## Al$_{2}$CuTi$_{3}$ (P4/mmm, #123)
r2SCAN+SOC results
enthalpy of formation: -0.33 eV per atom

## CaLaAsSe (R3m)
r2SCAN+D3(BJ) results
enthalpy of formation: -2.04 eV per atom

## ZnAg$_{2}$Ca$_{2}$Sr (C2/m, #12)
PET-OMAD-S (machine-learned potential) results
enthalpy of formation: -0.23 eV per atom

## V$_{2}$HfSi$_{6}$ (C222, #21)
DFT-HSE06 results
enthalpy of formation: -0.47 eV per atom

## Hg$_{4}$BeSTe$_{4}$ (Imm2, #44)
DFT (LDA) results
remark: doubtful: it includes the strain energy of another functional's geometry
enthalpy of formation: -0.16 eV per atom

## CdHgSeTe (I212121)
DFT-PBEsol results
enthalpy of formation: -0.31 eV per atom

## CoLaSi$_{3}$ (I4mm, #107)
DFT-HSE06 results
remark: doubtful: it includes the strain energy of another functional's geometry
enthalpy of formation: -0.59 eV per atom

## Ti2WAl5 (Pmmm)
SCAN results
enthalpy of formation: -0.33 eV per atom

## Al$_{2}$PtV (P4/mmm, #123)
PET-OMAD-S (machine-learned potential) results
enthalpy of formation: -0.58 eV per atom

## YCo2SiAs (I4mm)
DFT-PBEsol results
enthalpy of formation: -0.86 eV per atom

## In$_{3}$NiLa$_{4}$ (Pmm2, #25)
DFT (LDA) results
remark: doubtful: it includes the strain energy of another functional's geometry
enthalpy of formation: -0.35 eV per atom

## Y$_{3}$PS$_{2}$ (Immm, #71)
SevenNet-l3i5 (machine-learned potential) results
enthalpy of formation: -1.95 eV per atom

## corundum-type manganese sesquioxide
RPA@r2SCAN results
enthalpy of formation: -1.94 eV per atom
experiment: Mn2O3 (phase not stated): formation enthalpy = -959.8 kJ/mol (298 K)

## Sn5Se3Te2 (C2/m)
r2SCAN+rVV10 results
enthalpy of formation: -0.37 eV per atom

## HgCd$_{6}$S$_{6}$Se (R3m, #160)
DFT-r2SCAN results
enthalpy of formation: -0.73 eV per atom

## gallium(III) nitride (GaN) (P4$_{2}$/mnm, #136)
vdW-DF3-opt2 results
enthalpy of formation: -0.53 eV per atom
experiment: GaN (P63mc): formation enthalpy = -160 kJ/mol

## Mg4Cu3AgSb4 (P-43m)
PET-OMAD-S (machine-learned potential) results
enthalpy of formation: -0.28 eV per atom

## tetragonal Na2MnSnTe4 (P-4)
DFT-HSE06 results
remark: doubtful: it relaxed to a cell whose proportions differ from the given one's by over 8%
enthalpy of formation: -0.68 eV per atom

## WRh (P4/mmm)
DFT (LDA) results
enthalpy of formation: -0.19 eV per atom

## AlGaCu$_{2}$Se$_{3}$S (P1, #1)
DFT-r2SCAN results
enthalpy of formation: -0.71 eV per atom

## Sn$_{2}$Se$_{3}$S (Fmm2, #42)
DFT-HSE06 results
enthalpy of formation: -0.17 eV per atom

## BaRhZn2 (R3m)
PET-MAD-S 1.6 (machine-learned potential) results
enthalpy of formation: -0.39 eV per atom

## CuRhRuTa (Pmmm, #47)
DFT-HSE06 results
enthalpy of formation: -0.38 eV per atom

## Cu2B2STeSe2 (C2)
optPBE-vdW results
enthalpy of formation: -0.10 eV per atom

## HZnOF (Pnma, #62)
TPSS results
remark: doubtful: it includes the strain energy of another functional's geometry
enthalpy of formation: -1.57 eV per atom

## SnGeSi3 (R3m)
vdW-DF3-opt1 results
remark: doubtful: it includes the strain energy of another functional's geometry
enthalpy of formation: 0.11 eV per atom

## In$_{4}$Li$_{5}$ (P$\bar{3}$m1, #164)
AM05 results
remark: doubtful: it includes the strain energy of another functional's geometry
enthalpy of formation: -0.30 eV per atom

## molybdenum tribromide (MoBr$_{3}$) (R$\bar{3}$c, #167)
DFT-HSE06 results
remark: not the ground state; doubtful: two programs disagree under PBEsol
enthalpy of formation: -0.73 eV per atom
experiment: MoBr3 (phase not stated): formation enthalpy = -284 kJ/mol (298 K)

## RhAu2Zn3 (P4/mmm)
DFT-HSE06 results
remark: doubtful: it includes the strain energy of another functional's geometry
enthalpy of formation: -0.38 eV per atom

## InAg$_{2}$Y (Fm$\bar{3}$m, #225)
OFR2 results
enthalpy of formation: -0.40 eV per atom

## BAl3P3Sb (Pmm2)
PET-MAD-S 1.6 (machine-learned potential) results
enthalpy of formation: -0.27 eV per atom

## NbTiCN (Pmm2, #25)
RPA@r2SCAN results
enthalpy of formation: -0.69 eV per atom